Computed values

## Rb2KBi (space group P63/mmc)
HSE06 with spin-orbit coupling results
E$_{inv}$ (HSE06, negative for inverted bands): -0.05 eV
HSE06+SOC band gap: 0.00 eV
topologically nontrivial band gap calculated with HSE06: 0.00 eV

## beta-TeI (space group C2/m, No. 12)
HSE06 with spin-orbit coupling results
E$_{inv}$ (HSE06, negative for inverted bands): 1.22 eV
HSE06+SOC band gap: 1.02 eV
topologically nontrivial band gap calculated with HSE06: 0.00 eV

## tetragonal PdCs2I6 (space group I4/mmm)
HSE06 with spin-orbit coupling results
E$_{inv}$ (HSE06, negative for inverted bands): 1.23 eV
HSE06+SOC band gap: 0.84 eV
topologically nontrivial band gap calculated with HSE06: 0.00 eV

## BaPbSn (space group P$\bar{3}$m1, No. 164)
HSE06 with spin-orbit coupling results
E$_{inv}$ (HSE06, negative for inverted bands): -2.19 eV

## NaCl-type CdSe
HSE06 with spin-orbit coupling results
E$_{inv}$ (HSE06, negative for inverted bands): 1.74 eV
HSE06+SOC band gap: 0.27 eV
topologically nontrivial band gap calculated with HSE06: 0.00 eV

## B2 AgF
HSE06 with spin-orbit coupling results
E$_{inv}$ (HSE06, negative for inverted bands): 2.04 eV
HSE06+SOC band gap: 1.18 eV
topologically nontrivial band gap calculated with HSE06: 0.00 eV

## antiperovskite Sr$_{3}$PbO (space group Pm$\bar{3}$m, No. 221)
HSE06 with spin-orbit coupling results
E$_{inv}$ (HSE06, negative for inverted bands): -0.29 eV
HSE06+SOC band gap: 0.00 eV
topologically nontrivial band gap calculated with HSE06: 0.00 eV

## PtIr$_{2}$(NH$_{3}$)$_{10}$Cl$_{10}$ (space group C2/m, No. 12)
HSE06 with spin-orbit coupling results
E$_{inv}$ (HSE06, negative for inverted bands): 1.73 eV
HSE06+SOC band gap: 1.73 eV
topologically nontrivial band gap calculated with HSE06: 0.00 eV